Simulation summary

1. RhCo (space group P-6m2, #187): MS2 D(E) averaged from about 0.2 eV below to about 0.2 eV above EF 0.914 states/eV per atom, average electron speed at the Fermi level 4.102 10⁵ m/s, DOS spin polarization near EF -41.78 %, largest local spin magnetic moment μ_spin 2.107 μ_B
2. SbBN2 (space group R3m, #160): vdW-DF-C09 D(E) averaged from about 0.2 eV below to about 0.2 eV above EF 0.237 states/eV per atom, average electron speed at the Fermi level 5.004 10⁵ m/s
3. Ni2AlFe (space group P4/mmm, #123): PW91 D(E) averaged from about 0.2 eV below to about 0.2 eV above EF 0.803 states/eV per atom, average electron speed at the Fermi level 3.144 10⁵ m/s, DOS spin polarization near EF -51.02 %, largest local spin magnetic moment μ_spin 2.777 μ_B
4. SnGe3 (space group P-4m2), -1% uniaxial strain along [110]: r2SCAN D(E) averaged from about 0.2 eV below to about 0.2 eV above EF 0.025 states/eV per atom
5. MoGeSi (space group I4mm), -0.75% biaxial strain in the (001) plane: PBEsol D(E) averaged from about 0.2 eV below to about 0.2 eV above EF 0.133 states/eV per atom, strain energy 2.356 meV per atom, mean biaxial stress (tension positive) -3.497 GPa
6. SrLaCuO4 (space group I4mm, #107), +3% biaxial strain in the (001) plane: r2SCAN+D3(BJ) D(E) averaged from about 0.2 eV below to about 0.2 eV above EF 0.220 states/eV per atom
7. TiTaCoAl3 (space group Amm2, #38): r2SCAN D(E) averaged from about 0.2 eV below to about 0.2 eV above EF 0.400 states/eV per atom
8. TaSb (space group P6_3/mmc, #194): PBE D(E) averaged from about 0.2 eV below to about 0.2 eV above EF 1.413 states/eV per atom
9. Fe2NiNO (space group I4mm, #107), -0.8% biaxial strain in the (100) plane: PBE D(E) averaged from about 0.2 eV below to about 0.2 eV above EF 0.843 states/eV per atom, DOS spin polarization near EF -56.47 %, largest local spin magnetic moment μ_spin 3.442 μ_B, strain energy 1.349 meV per atom, mean biaxial stress (tension positive) -2.443 GPa
10. FeCo2Ni (space group R-3m, #166): PBEsol D(E) averaged from about 0.2 eV below to about 0.2 eV above EF 1.171 states/eV per atom, average electron speed at the Fermi level 2.612 10⁵ m/s, DOS spin polarization near EF -70.19 %, largest local spin magnetic moment μ_spin 2.471 μ_B
11. PdNiTe4 (space group P2/m): MS2 D(E) averaged from about 0.2 eV below to about 0.2 eV above EF 0.471 states/eV per atom
12. VO2 (space group Fm-3m): PBE D(E) averaged from about 0.2 eV below to about 0.2 eV above EF 0.655 states/eV per atom, average electron speed at the Fermi level 1.463 10⁵ m/s, DOS spin polarization near EF 100 %, largest local spin magnetic moment μ_spin 1.002 μ_B
13. ZrAl2Sn (space group Pmm2, #25): r2SCAN+rVV10 D(E) averaged from about 0.2 eV below to about 0.2 eV above EF 0.381 states/eV per atom
14. In2CuSn (space group P4/mmm, #123): PBEsol D(E) averaged from about 0.2 eV below to about 0.2 eV above EF 0.439 states/eV per atom, average electron speed at the Fermi level 8.063 10⁵ m/s
15. MoRu (space group P-6m2, #187), +2% uniaxial strain along [11-20]: LDA D(E) averaged from about 0.2 eV below to about 0.2 eV above EF 0.934 states/eV per atom, average electron speed at the Fermi level 4.929 10⁵ m/s
16. MnWAl2 (space group P4/mmm, #123), on the lattice of MnFeAl2: PBEsol D(E) averaged from about 0.2 eV below to about 0.2 eV above EF 0.970 states/eV per atom, average electron speed at the Fermi level 3.632 10⁵ m/s, DOS spin polarization near EF -30.41 %, largest local spin magnetic moment μ_spin 2.093 μ_B
17. B1 hafnium carbide, +1% uniaxial strain along [001]: PBE D(E) averaged from about 0.2 eV below to about 0.2 eV above EF 0.142 states/eV per atom, strain energy 1.776 meV per atom, axial stress under uniaxial loading (tensile positive) 4.528 GPa
18. NbTi2Si6 (space group C222): revTPSS D(E) averaged from about 0.2 eV below to about 0.2 eV above EF 0.304 states/eV per atom
19. PbSn (space group P3m1): PBEsol D(E) averaged from about 0.2 eV below to about 0.2 eV above EF 0.452 states/eV per atom
20. SnSiTe, two-dimensional (2D) nanosheet: LDA D(E) averaged from about 0.2 eV below to about 0.2 eV above EF 0.422 states/eV per atom
21. PdCoSi2 (space group P2_1/m, #11), +2.25% uniaxial strain along [100]: PBE D(E) averaged from about 0.2 eV below to about 0.2 eV above EF 0.316 states/eV per atom, strain energy 3.092 meV per atom, axial stress under uniaxial loading (tensile positive) 3.274 GPa
22. Cu2SSe (space group P3m1, #156): LDA D(E) averaged from about 0.2 eV below to about 0.2 eV above EF 0.798 states/eV per atom, average electron speed at the Fermi level 4.134 10⁵ m/s
23. W4Mo3 (space group Fmm2, #42), -2% uniaxial strain along [010]: PBEsol D(E) averaged from about 0.2 eV below to about 0.2 eV above EF 0.508 states/eV per atom, strain energy 7.367 meV per atom, axial stress under uniaxial loading (tensile positive) -7.459 GPa
24. Pd3Al (space group Pm-3m, #221): WC D(E) averaged from about 0.2 eV below to about 0.2 eV above EF 0.812 states/eV per atom, average electron speed at the Fermi level 3.492 10⁵ m/s